clean TiN(100), reaction [C6H6N]* + AlHMe2 → Me* + [C6H6N]AlHMe* (AlHMe2 = hydridodimethylaluminium) at a full inhibitor layer of aniline (bound by aniline → C6H6N* + ½ H2; 4.5 per nm²), less one molecule per cell,, 1.78 nm² cell
functional: optB88-vdW//r2SCAN+rVV10
remark: not checked against measurements; in the adsorbed product the ligand only bridges to the surface
reaction energy before product desorption, relative to the separated reactants: -1.22 eV

OH-terminated amorphous SiO2 (4.1 OH nm⁻²), reaction O-H* + Mo(MeCp)(CO)2(NO) → O-Mo(CO)2(NO)* + MeCpH (Mo(MeCp)(CO)2(NO) = dicarbonyl(methylcyclopentadienyl)(nitrosyl)molybdenum) at a full inhibitor layer of bis(dimethylamino)dimethylsilane (bound by SiMe2(NMe2)2 + H* → SiC4H12N* + C2H7N; 2.1 per nm²), less one molecule per cell,, 1.45 nm² cell
functional: HSE06-D3(BJ)//r2SCAN+rVV10
remark: not checked against measurements; one patch of a glass that a learned potential made; the reference layer relaxed to a lower form; the slab has a lower form
reaction energy before product desorption, relative to the separated reactants: 0.17 eV
net reaction energy with reactants and products at infinite separation: 1.27 eV

Mo(110) surface covered by half a monolayer of oxygen on triply coordinated sites in a (2×1) pattern, reaction MoO2Cl2 → MoO2Cl* + Cl* at a full inhibitor layer of (dimethylamino)trimethylsilane (bound by SiMe3(NMe2) → SiC3H9* + C2H6N*; 1.1 per nm²), 1.82 nm² cell
functional: rev-vdW-DF2//r2SCAN+rVV10
remark: not checked against measurements; the inhibitors move aside, over an unknown barrier
reaction energy before product desorption, relative to the separated reactants: -2.24 eV

OH-terminated amorphous HfO2 (6.7 OH nm⁻²), reaction [C5H7O2]* + Hf(NO3)4 → NO3* + [C5H7O2]Hf(NO3)3* at a full inhibitor layer of acetylacetone (enol) (bound by Hacac + OH* → C5H7O2* + H2O; 3.3 per nm²), 1.19 nm² cell
functional: r2SCAN+rVV10
remark: not checked against measurements; one patch of a glass that a learned potential made
reaction energy before product desorption, relative to the separated reactants: -0.90 eV

a-MoO3 with 4.1 OH/nm² (Mo native oxide model), reaction [C5H5N]* + Ru(tmm)(CO)3 → [C5H5N]Ru(tmm)(CO)2* + CO (Ru(tmm)(CO)3 = tricarbonyl(trimethylenemethane)ruthenium) at a full inhibitor layer of pyridine (bound by pyridine → C5H4N* + H*; 2.0 per nm²), 1.46 nm² cell
functional: optB88-vdW//r2SCAN+rVV10
remark: not checked against measurements; a structure isn't fully relaxed; one patch of a glass that a learned potential made
reaction energy before product desorption, relative to the separated reactants: 0.76 eV

W (110), bare, reaction CH3S* + H2O → MeSH + OH* at a full inhibitor layer of methanethiol (bound by MeSH → CH3S* + ½ H2; 8.1 per nm²), 1.48 nm² cell
functional: optB88-vdW//r2SCAN+rVV10
remark: r2SCAN+rVV10 missed its lab check on layers' densities and losses; other bonds change too; the gaseous product is hardly bound there
reaction energy before product desorption, relative to the separated reactants: 1.12 eV

bare Cu(111), reaction Si(OH)(OtBu)3 → C12H27O4Si* + H* (by O-H scission; Si(OH)(OtBu)3 = tris(tert-butoxy)(hydroxy)silane), 1.48 nm² cell
functional: RPBE//r2SCAN+rVV10
remark: not checked against measurements
reaction energy from the separated reactants to the adsorbed products, with the surface annealed: 1.29 eV